Calculated properties

Calculations on Nb at the coincidence boundary between Ru (0001) and trigonal α-quartz SiO2 (0001) terminated by O (one solute atom per 0.82 nm², matched at 13:4 surface cells, rotated by 13.9°, SiO2 strained by -0.9% and -0.9%) with r²SCAN (remark: not checked against measurements; an idealized interface, with no sites tried inside the SiO2; may depend strongly on the coverage) yield a segregation energy from a substitutional site in bulk Ru (negative if bound) (most stable site) of -2.36 eV.

Calculations on hcp Ru Σ7 (0001) twist grain boundary containing Ag (one solute atom per 1.33 nm²) with RPBE (remark: the same calculation in r2SCAN missed its lab check) yield a segregation energy from a substitutional site in bulk Ru (negative if bound) (most stable site) of -0.71 eV.

With RPBE, we obtain for Mn at the Ru(0001)/TiN(001) coincidence interface (one solute atom per 1.01 nm², matched at 16:11 surface cells, rotated by 4.3°, TiN strained by 3.1% and -0.2%) (remark: not checked against measurements; an idealized interface, with no sites tried inside the TiN) a segregation energy from a substitutional site in bulk Ru (negative if bound) (most stable site) of -0.38 eV.

With r²SCAN, we obtain for P at the coincidence-site interface formed by Ru(0001) and WC-structure TaN(0001) with N termination (substituting on the most open Ru site, one solute atom per 1.01 nm², matched at 16:13 surface cells, rotated by 13.9°, TaN strained by 2.2% and 2.2%) (remark: not checked against measurements; an idealized interface, with no sites tried inside the TaN) a segregation energy from a substitutional site in bulk Ru (negative if bound) of -0.26 eV.

With GGA-PBEsol, we obtain for interfacial Mo at coincident Ru(0001)/w-AlN(000-1) (N-terminated) (one solute atom per 0.76 nm², matched at 4:3 surface cells, rotated by 30°, AlN strained by 0.5% and 0.5%) (remark: not checked against measurements; an idealized interface, with no sites tried inside the AlN) a segregation energy from a substitutional site in bulk Ru (negative if bound) (most stable site) of -0.75 eV.

With RPBE+D4, we obtain for Ti dopant at the coincidence-site-lattice interface between Ru(0001) and two stacked graphene sheets (one solute atom per 0.82 nm², matched at 13:16 surface cells, rotated by 13.9°, graphene strained by -1% and -1%) (remark: not checked against measurements; an idealized interface, with no sites tried inside the graphene; its dispersion energy is unsure; its electronic state is unsure) a segregation energy from a substitutional site in bulk Ru (negative if bound) (most stable site) of -0.59 eV.

With GGA-PBEsol, we obtain for Cl at the coincidence interface of Ru(0001) with β-Si3N4(0001) (one solute atom per 1.58 nm², matched at 25:3 surface cells, rotated by 30°, Si3N4 strained by 2.6% and 2.6%) (remark: not checked against measurements; an idealized interface, with no sites tried inside the Si3N4) a segregation energy from a substitutional site in bulk Ru (negative if bound) (most stable site) of -3.40 eV.